Computed values

| crystal | method | remark | migration energy of the S–vacancy pair on Ru sites [eV] | migration barrier of the S interstitial or interstitialcy [eV] |
|---|---|---|---|---|
| S diffusion in bulk Ru | RPBE | the same calculation in r2SCAN missed its lab check | 1.50 | 0.86 |